Q: What does r²SCAN give for Ag on Zn's site next to Al on Zn's site in wurtzite ZnO (P63mc) (charge 0, C1 symmetry, local vibrational mode: the 7th highest of 8, in a phonon gap)?
A: The vibration angle of the defect's Al atom with respect to the c-axis is 22 °.